According to ωB97M-V//ωB97X-D3(BJ), the gas-phase protolysis NbCl5 + CH3SH → Nb(CH3S)Cl4 + HCl (remark: this method missed its lab check on activation energies) has a ΔH‡ (298 K, singlet path, vs. separated reactants) of 17.6 kJ mol⁻¹. According to r2SCAN+rVV10, the band of the Si-O stretch of OH bonded to Si (mixed with the bend of OH bonded to Si; motion of the slab's own bonds; 5 modes per cell) at the reacting site before the step O-SiMe3* + AlMe3 → O-AlMe2* + SiMe4 (earlier: SiMe3(NMe2) binds at O-H and loses NMe2 as HNMe2) on α-cristobalite SiO2(101) with 4.9 single silanols per nm² (1.6 nm² cell) (remark: not checked against measurements) has an IR intensity per cell with the field normal to the surface of 430 km/mol. At the DFT-HSE06 level, a defect pair of a hafnium vacancy defect and an oxygen vacancy defect in monoclinic hafnium(IV) oxide (on the O site with 3 Hf neighbours at a mean 2.08 Å, net spin 0 μB at charge -2 and 1 μB at charge -3, in a metastable form at charge -2) (remark: the host also self-traps holes; such energies were too low in their lab check) shows an E_em for hole capture at q = -3 (vertical, if radiative) of 3.78 eV. At the DD-r2SCAN + one-dimensional multiphonon theory with HSE06 coupling level, a substitutional carbon impurity at the oxygen site in hexagonal lanthanum sesquioxide in No. 164 (net spin 0 μB at charge +4 and 1 μB at charge +3, in a metastable form at charge +4) (remark: one charge is never the lowest (negative U); from an extrapolated curve; other routes probably dominate; such values missed their lab check badly, and real capture can be far faster) shows a σ_n (direct multiphonon, 300 K, q = +4) of 3.7e-21 cm². According to harmonic transition-state theory on rev-vdW-DF2, the reaction CH3C(CH2)CH2* → tmm* + H* on Al/Ru-terminated RuAl(110) (tmm: trimethylenemethane) (remark: this method missed its lab check on barriers; a stray imaginary mode, so a lower structure may lie near) has a 200 °C forward rate constant, log10(k/s⁻¹) of 8.0, a 300 °C forward rate constant, log10(k/s⁻¹) of 9.0, a 400 °C forward rate constant, log10(k/s⁻¹) of 9.7 and a log10 k_b (s⁻¹ per site, unit coverages) at 300 °C of 7.4. According to transition-state theory with Eckart tunneling on PBE0-D3(BJ)//ωB97X-D3(BJ), the protonolysis reaction SnH(CH3)3(g) + H2(g) → SnH2(CH3)2(g) + CH4(g) (remark: the same calculation in ωB97M-V missed its lab check on rates) has a log10 k at 100 °C (high-pressure limit, k in cm³ molecule⁻¹ s⁻¹) of -45.8, a log10 k at 200 °C (high-pressure limit, k in cm³ molecule⁻¹ s⁻¹) of -39.4, a log10 k at 300 °C (high-pressure limit, k in cm³ molecule⁻¹ s⁻¹) of -34.8 and a log10 k at 400 °C (high-pressure limit, k in cm³ molecule⁻¹ s⁻¹) of -31.4. According to HSE06 on r2SCAN geometries, a Ga atom (bonded to 4 O at 1.81 to 1.97 Å) in amorphous gallium zinc oxide with an atomic Ga:Zn ratio of 1:1 (defect-free, quenched sample 8) (remark: such values missed their lab check; a learned potential made the glass) has a ⁷¹Ga quadrupolar coupling constant C_Q of -21.1 MHz. At the r2SCAN+rVV10 level, the etch step (*Ge)SiH2(OH) + HCl(g) → *GeH + SiH2Cl(OH)(g) (HCl breaking the last Si-Ge back bond) on Ge(111) with a single hydrogen atom chemisorbed on each first-layer germanium atom (1.25 nm² cell) (remark: its k-points omit Γ, so the gap may be too wide) shows a lowest unoccupied energy level of the slab relative to vacuum after the reaction step and removal of any gaseous product of -3.20 eV.